Calculated properties

We ran PBEsol+D3 on monoclinic Al4 Cd1 Se8 Zn1 (C2, #5) and found that its mixing energy relative to CdAl2Se4 and ZnAl2Se4 in the I-4 structure is 4.098 meV atom⁻¹.